We ran AM05 on MgNbPt2 [P4/mmm] and found that its lowest zone-centre optic mode frequency (negative when imaginary) is 92.55 cm-1.

We ran GGA-PBEsol on HfNbCN [I41md] and found that its average volume per atom is 11.3 Å³/atom.